DFT results

At the DD-PBE0 on HSE06 geometries level, the chlorine-vacancy pair (Cl_O–V_Al) in corundum (Al₂O₃) (charge +1, spin 1/2, about C1 symmetry, nucleus: Al with 6 O at 1.81 to 2.01 Å, 1.92 Å from the atom with the most spin) (remark: the ground state is unsure; the isotropic part lacks core polarization) shows an isotropic ²⁷Al hyperfine coupling a of -18.1 MHz and an axial ²⁷Al hyperfine coupling b (A∥ = a + 2b) of 0.99 MHz.
At the HSE level, the hydrogen-hydrogen pair (Hᵢ–Hᵢ) in AlN (charge -1, spin 1/2, about C3v symmetry, nucleus: Al with 4 N at 1.87 to 1.90 Å and 1 H at 2.00 Å, 2.0 Å from the atom with the most spin, mean of 3 alike) (remark: this charge is never the stable one; the isotropic part lacks core polarization) shows an isotropic ²⁷Al hyperfine coupling a of -9.99 MHz and an axial ²⁷Al hyperfine coupling b (A∥ = a + 2b) of 1.09 MHz.